- Zn2Al2O5 (space group Ima2): DFT (r2SCAN) formation energy per atom -2.5 eV/atom
- Li2GeF6 (space group P-31m): PET-MAD-S 1.6 (machine-learned potential) formation energy per atom -3.0 eV/atom
- MnCu2Ga (space group P4/mmm): hybrid DFT (HSE06) (remark: not the ground state; doubtful: it relaxed to a cell whose proportions differ from the given one's by over 8%) formation energy per atom -0.1 eV/atom
- Be4GeSn (space group R-3m): DFT (r2SCAN) formation energy per atom 0.4 eV/atom
- AgSc2In (space group Pmmm): MS-B86bl formation energy per atom -0.5 eV/atom
- TiPt2In (space group P4/mmm): hybrid DFT (HSE06) formation energy per atom -0.8 eV/atom
- IrAuCu2 (space group R3m): AM05 (remark: doubtful: it includes the strain energy of another functional's geometry) formation energy per atom 0.2 eV/atom
- Nb3PtN (space group Pmmm): r²SCAN+SOC formation energy per atom -0.7 eV/atom